Relaxed structures from a DFT study of O3 adsorbed on TiN(111), with a full layer of F in the places of the next N

They can include metastable forms and reference structures, such as a clean host or a free molecule. Learned potentials proposed many of the starting structures, and made any amorphous part.

A slab (F12N36O15Ti48), relaxed in r2SCAN+rVV10 with the first 48 atoms held:
111
Lattice="10.3475 0 0 -5.1737 8.9612 0 0 0 26" pbc="T T F"
O 1.725 0 5
O 6.898 0 5
O -0.862 1.494 5
O 4.311 1.494 5
O 1.725 2.987 5
O 6.898 2.987 5
O -0.862 4.481 5
O 4.311 4.481 5
O -3.449 5.974 5
O 1.725 5.974 5
O -0.862 7.468 5
O 4.311 7.468 5
Ti 3.449 0 5.95
Ti 8.623 0 5.95
Ti 0.862 1.494 5.95
Ti 6.036 1.494 5.95
Ti -1.725 2.987 5.95
Ti 3.449 2.987 5.95
Ti 0.862 4.481 5.95
Ti 6.036 4.481 5.95
Ti -1.725 5.974 5.95
Ti 3.449 5.974 5.95
Ti -4.311 7.468 5.95
Ti 0.862 7.468 5.95
N 0 0 7.17
N 5.174 0 7.17
N 2.587 1.494 7.17
N 7.761 1.494 7.17
N 0 2.987 7.17
N 5.174 2.987 7.17
N -2.587 4.481 7.17
N 2.587 4.481 7.17
N 0 5.974 7.17
N 5.174 5.974 7.17
N -2.587 7.468 7.17
N 2.587 7.468 7.17
Ti 1.725 0 8.389
Ti 6.898 0 8.389
Ti -0.862 1.494 8.389
Ti 4.311 1.494 8.389
Ti 1.725 2.987 8.389
Ti 6.898 2.987 8.389
Ti -0.862 4.481 8.389
Ti 4.311 4.481 8.389
Ti -3.449 5.974 8.389
Ti 1.725 5.974 8.389
Ti -0.862 7.468 8.389
Ti 4.311 7.468 8.389
N 3.461 0.012 9.619
N 0.868 1.494 9.616
N 6.039 1.5 9.62
N 3.456 3.005 9.616
N 8.603 2.986 9.62
N 0.853 4.479 9.616
N 6.033 4.482 9.627
N -1.738 5.98 9.618
N 3.457 5.964 9.62
N -4.302 7.469 9.624
N 0.862 7.462 9.614
N 3.461 8.953 9.623
Ti 2.598 1.519 10.838
Ti 7.767 1.461 10.847
Ti -0.042 2.976 10.818
Ti 2.546 4.485 10.844
Ti -0.021 5.971 10.844
Ti -2.553 7.508 10.841
Ti 2.584 7.451 10.832
Ti 0.041 8.948 10.828
Ti 0.019 0.006 10.858
Ti 5.172 2.975 10.855
Ti -2.571 4.486 10.865
Ti 5.172 6.002 10.858
N 4.288 4.484 12.039
N 6.885 5.973 12.046
N 6.884 0.045 12.108
N -0.853 1.508 12.08
N 4.334 1.526 12.091
N 1.767 3.014 12.068
N 6.911 2.974 12.082
N -0.894 4.503 12.069
N 1.779 5.97 12.1
N -0.911 7.419 12.103
N 4.329 7.449 12.093
N -3.467 8.901 12.104
Ti 0.814 4.476 13.122
Ti 0.833 7.46 13.084
Ti 3.469 8.938 13.137
Ti 3.436 0.096 13.162
Ti 1.012 1.513 13.156
Ti -1.714 3.016 13.209
Ti 5.978 4.438 13.239
Ti -1.878 5.859 13.336
Ti 3.554 5.971 13.311
Ti 6.008 7.314 13.343
Ti 5.984 1.631 13.351
Ti 3.575 3.018 13.443
O 2.597 1.517 14.235
F 0.069 0.174 14.313
F 0.108 2.893 14.325
F 0.006 6.044 14.322
F 2.393 7.506 14.346
F 0.023 8.854 14.32
F 7.92 1.377 14.37
F 2.233 4.504 14.45
F -2.453 7.67 14.4
F 4.445 4.604 14.501
F 6.721 5.738 14.534
O 6.172 3.023 14.732
F -1.76 4.32 14.67
F 4.629 6.936 14.694
O 4.915 2.312 14.866

A slab (F12N36O15Ti48), relaxed in rev-vdW-DF2 with the first 48 atoms held:
111
Lattice="10.362 0 0 -5.181 8.9737 0 0 0 26.0364" pbc="T T F"
O 1.727 0 5.007
O 6.908 0 5.007
O -0.863 1.496 5.007
O 4.317 1.496 5.007
O 1.727 2.991 5.007
O 6.908 2.991 5.007
O -0.863 4.487 5.007
O 4.317 4.487 5.007
O -3.454 5.982 5.007
O 1.727 5.982 5.007
O -0.863 7.479 5.007
O 4.317 7.479 5.007
Ti 3.454 0 5.958
Ti 8.635 0 5.958
Ti 0.863 1.496 5.958
Ti 6.045 1.496 5.958
Ti -1.727 2.991 5.958
Ti 3.454 2.991 5.958
Ti 0.863 4.487 5.958
Ti 6.045 4.487 5.958
Ti -1.727 5.982 5.958
Ti 3.454 5.982 5.958
Ti -4.317 7.479 5.958
Ti 0.863 7.479 5.958
N 0 0 7.18
N 5.181 0 7.18
N 2.591 1.496 7.18
N 7.772 1.496 7.18
N 0 2.991 7.18
N 5.181 2.991 7.18
N -2.591 4.487 7.18
N 2.591 4.487 7.18
N 0 5.982 7.18
N 5.181 5.982 7.18
N -2.591 7.479 7.18
N 2.591 7.479 7.18
Ti 1.727 0 8.401
Ti 6.908 0 8.401
Ti -0.863 1.496 8.401
Ti 4.317 1.496 8.401
Ti 1.727 2.991 8.401
Ti 6.908 2.991 8.401
Ti -0.863 4.487 8.401
Ti 4.317 4.487 8.401
Ti -3.454 5.982 8.401
Ti 1.727 5.982 8.401
Ti -0.863 7.479 8.401
Ti 4.317 7.479 8.401
N 3.459 0.004 9.644
N 8.614 0.005 9.631
N 0.867 1.5 9.637
N 6.042 1.492 9.647
N 3.469 2.975 9.631
N 8.63 2.999 9.63
N 0.875 4.487 9.637
N 6.054 4.486 9.63
N -1.719 5.997 9.633
N 3.456 5.988 9.637
N -4.323 7.488 9.637
N 0.864 7.485 9.644
Ti -2.577 4.511 10.846
Ti 0.019 5.974 10.849
Ti -2.608 7.49 10.849
Ti 5.189 0.013 10.91
Ti 10.326 0.016 10.855
Ti 2.595 1.494 10.883
Ti 7.774 1.508 10.876
Ti -0.015 2.995 10.869
Ti 5.191 3 10.876
Ti 2.622 4.464 10.855
Ti 5.192 5.971 10.868
Ti 2.587 7.482 10.883
N 9.464 1.503 12.049
N 4.341 4.46 12.049
N 1.739 0.032 12.121
N 6.881 2.945 12.143
N 1.742 3.015 12.09
N -0.85 4.525 12.084
N -3.428 6.014 12.084
N 1.748 6.008 12.121
N -0.858 7.488 12.054
N 4.331 7.503 12.09
N 4.302 1.439 12.172
N 1.686 8.932 12.172
Ti 8.609 0.042 13.182
Ti 0.786 1.548 13.152
Ti -1.705 3.018 13.152
Ti 3.503 2.99 13.181
Ti 0.88 4.519 13.21
Ti 6.056 4.519 13.152
Ti 3.538 5.942 13.152
Ti -1.717 6 13.151
Ti -4.298 7.508 13.21
Ti 5.937 1.31 13.439
Ti 0.753 7.41 13.395
Ti -1.731 8.844 13.395
F 10.227 0.122 14.402
F 2.345 1.711 14.37
F 7.874 1.665 14.421
F -0.029 3.034 14.434
F 5.276 3.165 14.42
F 2.764 4.431 14.402
F -2.558 4.543 14.403
F 5.233 5.978 14.434
F 2.901 7.373 14.37
F -0.977 7.28 14.534
F 0.785 5.785 14.695
F -3.154 8.058 14.695
O 4.439 0.904 14.848
O 1.155 8.782 14.848
O 5.291 0.19 15.757

A slab (F12N36O15Ti48), relaxed in vdW-DF2 with the first 48 atoms held:
111
Lattice="10.6041 0 0 -5.3021 9.1834 0 0 0 26.6448" pbc="T T F"
O 1.768 0 5.124
O 7.069 0 5.124
O -0.883 1.531 5.124
O 4.418 1.531 5.124
O 1.768 3.061 5.124
O 7.069 3.061 5.124
O -0.883 4.592 5.124
O 4.418 4.592 5.124
O -3.535 6.122 5.124
O 1.768 6.122 5.124
O -0.883 7.653 5.124
O 4.418 7.653 5.124
Ti 3.534 0 6.098
Ti 8.837 0 6.098
Ti 0.883 1.531 6.098
Ti 6.186 1.531 6.098
Ti -1.768 3.061 6.098
Ti 3.534 3.061 6.098
Ti 0.883 4.592 6.098
Ti 6.186 4.592 6.098
Ti -1.768 6.122 6.098
Ti 3.534 6.122 6.098
Ti -4.418 7.653 6.098
Ti 0.883 7.653 6.098
N 0 0 7.348
N 5.302 0 7.348
N 2.651 1.531 7.348
N 7.953 1.531 7.348
N 0 3.061 7.348
N 5.302 3.061 7.348
N -2.651 4.592 7.348
N 2.651 4.592 7.348
N 0 6.122 7.348
N 5.302 6.122 7.348
N -2.651 7.653 7.348
N 2.651 7.653 7.348
Ti 1.768 0 8.597
Ti 7.069 0 8.597
Ti -0.883 1.531 8.597
Ti 4.418 1.531 8.597
Ti 1.768 3.061 8.597
Ti 7.069 3.061 8.597
Ti -0.883 4.592 8.597
Ti 4.418 4.592 8.597
Ti -3.535 6.122 8.597
Ti 1.768 6.122 8.597
Ti -0.883 7.653 8.597
Ti 4.418 7.653 8.597
N -1.771 3.071 9.848
N 6.196 4.594 9.848
N 3.541 0.002 9.867
N 8.809 0.004 9.855
N 0.886 1.532 9.858
N 6.182 1.523 9.873
N 3.552 3.039 9.855
N 0.895 4.592 9.859
N -1.754 6.145 9.853
N 3.535 6.125 9.858
N -4.424 7.663 9.859
N 0.882 7.66 9.868
Ti 10.556 0.012 11.095
Ti 2.651 1.517 11.136
Ti 7.957 1.562 11.124
Ti -0.015 3.062 11.121
Ti 5.328 3.08 11.124
Ti -2.63 4.629 11.076
Ti 2.686 4.556 11.095
Ti 0.027 6.11 11.099
Ti 5.31 6.11 11.121
Ti 2.639 7.646 11.136
Ti -2.675 7.67 11.099
Ti 5.31 0.014 11.185
N 9.684 1.537 12.331
N 4.442 4.563 12.331
N -0.879 7.661 12.34
N 1.778 0.028 12.404
N 7.051 3.03 12.402
N 1.775 3.09 12.37
N -0.87 4.627 12.369
N 1.786 6.146 12.404
N -3.511 6.152 12.369
N 4.44 7.674 12.37
N 4.407 1.471 12.474
N 1.721 9.144 12.474
Ti 0.806 1.578 13.445
Ti -1.764 3.089 13.446
Ti 6.208 4.609 13.446
Ti -1.756 6.143 13.448
Ti 3.614 6.079 13.445
Ti 8.806 0.033 13.47
Ti 3.579 3.051 13.47
Ti 0.903 4.641 13.521
Ti -4.385 7.694 13.521
Ti 6.043 1.284 13.827
Ti 0.759 7.576 13.758
Ti -1.772 9.037 13.759
F 10.46 0.124 14.702
F 2.41 1.729 14.663
F 8.034 1.683 14.713
F -0.034 3.099 14.723
F 5.394 3.208 14.712
F 2.831 4.529 14.702
F -2.619 4.648 14.708
F 5.352 6.111 14.724
F 2.945 7.544 14.664
F -1.026 7.407 14.882
F 0.806 5.902 15.047
F -3.245 8.24 15.047
O 4.518 0.899 15.248
O 1.171 8.954 15.247
O 5.383 0.14 16.189

A slab (F12N36O15Ti48), relaxed in rev-vdW-DF2 with the first 48 atoms held:
111
Lattice="10.362 0 0 -5.181 8.9737 0 0 0 26.0364" pbc="T T F"
O 1.727 0 5.007
O 6.908 0 5.007
O -0.863 1.496 5.007
O 4.317 1.496 5.007
O 1.727 2.991 5.007
O 6.908 2.991 5.007
O -0.863 4.487 5.007
O 4.317 4.487 5.007
O -3.454 5.982 5.007
O 1.727 5.982 5.007
O -0.863 7.479 5.007
O 4.317 7.479 5.007
Ti 3.454 0 5.958
Ti 8.635 0 5.958
Ti 0.863 1.496 5.958
Ti 6.045 1.496 5.958
Ti -1.727 2.991 5.958
Ti 3.454 2.991 5.958
Ti 0.863 4.487 5.958
Ti 6.045 4.487 5.958
Ti -1.727 5.982 5.958
Ti 3.454 5.982 5.958
Ti -4.317 7.479 5.958
Ti 0.863 7.479 5.958
N 0 0 7.18
N 5.181 0 7.18
N 2.591 1.496 7.18
N 7.772 1.496 7.18
N 0 2.991 7.18
N 5.181 2.991 7.18
N -2.591 4.487 7.18
N 2.591 4.487 7.18
N 0 5.982 7.18
N 5.181 5.982 7.18
N -2.591 7.479 7.18
N 2.591 7.479 7.18
Ti 1.727 0 8.401
Ti 6.908 0 8.401
Ti -0.863 1.496 8.401
Ti 4.317 1.496 8.401
Ti 1.727 2.991 8.401
Ti 6.908 2.991 8.401
Ti -0.863 4.487 8.401
Ti 4.317 4.487 8.401
Ti -3.454 5.982 8.401
Ti 1.727 5.982 8.401
Ti -0.863 7.479 8.401
Ti 4.317 7.479 8.401
N 3.464 0.01 9.633
N 0.869 1.496 9.63
N 6.045 1.5 9.635
N 3.462 3.008 9.632
N 8.617 2.99 9.634
N 0.857 4.485 9.63
N 6.042 4.488 9.64
N -1.739 5.987 9.633
N 3.461 5.975 9.634
N -4.309 7.48 9.638
N 0.863 7.474 9.63
N 3.464 8.967 9.637
Ti -0.037 2.981 10.838
Ti 0.032 8.959 10.847
Ti 0.015 0.006 10.872
Ti 2.601 1.52 10.851
Ti 7.775 1.47 10.862
Ti 5.183 2.981 10.873
Ti -2.579 4.49 10.877
Ti 2.558 4.491 10.862
Ti -0.017 5.979 10.86
Ti 5.182 6.007 10.87
Ti -2.56 7.511 10.857
Ti 2.589 7.465 10.85
N 6.893 0.044 12.127
N -0.854 1.503 12.093
N 4.338 1.532 12.108
N 1.771 3.018 12.085
N 6.92 2.984 12.103
N -0.895 4.508 12.087
N 4.301 4.494 12.055
N 1.779 5.978 12.116
N 6.893 5.979 12.066
N -0.912 7.428 12.122
N 4.336 7.458 12.108
N -3.47 8.915 12.12
Ti 0.822 4.482 13.147
Ti 0.835 7.469 13.111
Ti 3.441 0.097 13.183
Ti 1.007 1.516 13.177
Ti -1.712 3.004 13.218
Ti 3.474 8.951 13.163
Ti 5.984 4.448 13.252
Ti -1.868 5.886 13.339
Ti 3.544 5.981 13.316
Ti 5.997 1.625 13.363
Ti 3.556 3.024 13.446
Ti 6.022 7.34 13.353
O 2.596 1.518 14.261
F 0.07 0.184 14.356
F 7.935 1.377 14.412
F 0.103 2.897 14.359
F 0.005 6.051 14.362
F 2.387 7.524 14.388
F -2.451 7.691 14.444
F 0.021 8.863 14.358
F 2.212 4.496 14.509
F 4.437 4.613 14.519
F 6.723 5.757 14.555
F -1.791 4.323 14.675
F 4.631 6.948 14.706
O 6.169 3.026 14.751
O 4.901 2.312 14.874

A slab (F12N36O15Ti48), relaxed in vdW-DF2 with the first 48 atoms held:
111
Lattice="10.6041 0 0 -5.3021 9.1834 0 0 0 26.6448" pbc="T T F"
O 1.768 0 5.124
O 7.069 0 5.124
O -0.883 1.531 5.124
O 4.418 1.531 5.124
O 1.768 3.061 5.124
O 7.069 3.061 5.124
O -0.883 4.592 5.124
O 4.418 4.592 5.124
O -3.535 6.122 5.124
O 1.768 6.122 5.124
O -0.883 7.653 5.124
O 4.418 7.653 5.124
Ti 3.534 0 6.098
Ti 8.837 0 6.098
Ti 0.883 1.531 6.098
Ti 6.186 1.531 6.098
Ti -1.768 3.061 6.098
Ti 3.534 3.061 6.098
Ti 0.883 4.592 6.098
Ti 6.186 4.592 6.098
Ti -1.768 6.122 6.098
Ti 3.534 6.122 6.098
Ti -4.418 7.653 6.098
Ti 0.883 7.653 6.098
N 0 0 7.348
N 5.302 0 7.348
N 2.651 1.531 7.348
N 7.953 1.531 7.348
N 0 3.061 7.348
N 5.302 3.061 7.348
N -2.651 4.592 7.348
N 2.651 4.592 7.348
N 0 6.122 7.348
N 5.302 6.122 7.348
N -2.651 7.653 7.348
N 2.651 7.653 7.348
Ti 1.768 0 8.597
Ti 7.069 0 8.597
Ti -0.883 1.531 8.597
Ti 4.418 1.531 8.597
Ti 1.768 3.061 8.597
Ti 7.069 3.061 8.597
Ti -0.883 4.592 8.597
Ti 4.418 4.592 8.597
Ti -3.535 6.122 8.597
Ti 1.768 6.122 8.597
Ti -0.883 7.653 8.597
Ti 4.418 7.653 8.597
N 0.883 7.646 9.849
N 3.548 0.014 9.857
N 0.89 1.531 9.851
N 6.186 1.541 9.854
N 3.546 3.082 9.852
N 8.812 3.062 9.856
N 0.876 4.587 9.852
N 6.183 4.593 9.865
N -1.785 6.127 9.855
N 3.546 6.109 9.857
N -4.409 7.652 9.861
N 3.546 9.174 9.859
Ti 0.026 0.005 11.121
Ti 7.953 1.494 11.107
Ti 2.664 1.566 11.094
Ti -0.054 3.042 11.072
Ti 5.299 3.052 11.134
Ti -2.635 4.602 11.14
Ti 2.607 4.595 11.116
Ti -0.029 6.115 11.098
Ti 5.305 6.153 11.127
Ti 2.649 7.627 11.089
Ti -2.609 7.703 11.109
Ti 0.053 9.173 11.081
N 7.054 0.041 12.397
N -0.875 1.546 12.365
N 4.445 1.563 12.396
N 7.081 3.049 12.393
N 1.8 3.086 12.357
N -0.913 4.613 12.369
N 4.397 4.593 12.351
N 1.821 6.119 12.393
N 7.055 6.122 12.356
N -0.924 7.606 12.39
N 4.436 7.633 12.402
N -3.549 9.126 12.395
Ti 0.839 4.587 13.431
Ti 0.852 7.642 13.393
Ti 3.549 9.169 13.441
Ti 3.518 0.103 13.475
Ti 1.053 1.548 13.477
Ti -1.756 3.083 13.53
Ti 6.123 4.541 13.588
Ti 6.131 1.676 13.703
Ti -1.93 5.996 13.684
Ti 3.654 6.12 13.661
Ti 6.153 7.483 13.696
Ti 3.671 3.09 13.817
F 0.068 0.174 14.636
O 2.662 1.551 14.571
F 8.119 1.407 14.71
F 0.115 2.961 14.652
F 0.005 6.191 14.654
F 2.46 7.693 14.671
F -2.512 7.861 14.737
F 0.024 9.072 14.651
F 2.283 4.608 14.793
F 4.551 4.715 14.881
F 6.894 5.872 14.908
F -1.809 4.41 15.026
O 6.338 3.094 15.11
F 4.751 7.103 15.078
O 5.026 2.354 15.258

A slab (F12N36O12Ti48), relaxed in r2SCAN+rVV10 with the first 48 atoms held:
108
Lattice="10.3475 0 0 -5.1737 8.9612 0 0 0 26" pbc="T T F"
O 1.725 0 5
O 6.898 0 5
O -0.862 1.494 5
O 4.311 1.494 5
O 1.725 2.987 5
O 6.898 2.987 5
O -0.862 4.481 5
O 4.311 4.481 5
O -3.449 5.974 5
O 1.725 5.974 5
O -0.862 7.468 5
O 4.311 7.468 5
Ti 3.449 0 5.95
Ti 8.623 0 5.95
Ti 0.862 1.494 5.95
Ti 6.036 1.494 5.95
Ti -1.725 2.987 5.95
Ti 3.449 2.987 5.95
Ti 0.862 4.481 5.95
Ti 6.036 4.481 5.95
Ti -1.725 5.974 5.95
Ti 3.449 5.974 5.95
Ti -4.311 7.468 5.95
Ti 0.862 7.468 5.95
N 0 0 7.17
N 5.174 0 7.17
N 2.587 1.494 7.17
N 7.761 1.494 7.17
N 0 2.987 7.17
N 5.174 2.987 7.17
N -2.587 4.481 7.17
N 2.587 4.481 7.17
N 0 5.974 7.17
N 5.174 5.974 7.17
N -2.587 7.468 7.17
N 2.587 7.468 7.17
Ti 1.725 0 8.389
Ti 6.898 0 8.389
Ti -0.862 1.494 8.389
Ti 4.311 1.494 8.389
Ti 1.725 2.987 8.389
Ti 6.898 2.987 8.389
Ti -0.862 4.481 8.389
Ti 4.311 4.481 8.389
Ti -3.449 5.974 8.389
Ti 1.725 5.974 8.389
Ti -0.862 7.468 8.389
Ti 4.311 7.468 8.389
N 3.452 0.006 9.623
N 8.629 0.003 9.626
N 0.865 1.488 9.618
N 6.041 1.501 9.618
N -1.719 2.991 9.629
N 3.453 2.998 9.612
N 0.862 4.485 9.628
N 6.038 4.484 9.622
N -1.726 5.978 9.626
N 3.448 5.982 9.628
N -4.308 7.473 9.628
N 0.856 7.469 9.618
Ti 2.582 1.514 10.844
Ti 5.172 2.982 10.844
Ti 5.195 0.006 10.853
Ti 7.754 1.498 10.862
Ti 0.018 2.979 10.867
Ti -2.574 4.487 10.865
Ti 2.588 4.481 10.866
Ti -0.009 5.982 10.858
Ti 5.172 5.988 10.851
Ti -2.571 7.489 10.855
Ti 2.568 7.479 10.864
Ti -5.163 8.955 10.871
N 6.902 0.004 12.041
N 1.73 2.994 12.04
N -3.449 5.98 12.039
N -0.833 1.506 12.092
N 4.327 1.506 12.065
N 6.907 3.005 12.085
N -0.855 4.512 12.113
N 4.306 4.478 12.084
N 1.737 5.992 12.103
N -0.916 7.432 12.122
N 4.33 7.488 12.107
N -3.475 8.898 12.129
Ti 6.014 4.467 13.129
Ti 0.816 7.518 13.132
Ti 3.438 0.047 13.169
Ti 8.592 0.034 13.161
Ti 0.948 1.501 13.174
Ti 6.071 1.482 13.164
Ti -1.705 3.016 13.209
Ti 3.41 2.97 13.18
Ti 0.9 4.458 13.172
Ti 3.493 6 13.216
Ti -1.869 5.883 13.342
Ti 6.02 7.29 13.347
F 5.169 0.046 14.406
F 0.031 0.09 14.357
F 7.768 1.512 14.436
F 0.168 2.883 14.408
F 5.171 2.992 14.386
F 2.613 4.479 14.431
F 0.054 6.036 14.351
F 2.424 7.567 14.371
F 6.721 5.673 14.536
F -2.467 7.721 14.498
F -1.761 4.303 14.677
F 4.604 6.621 14.694
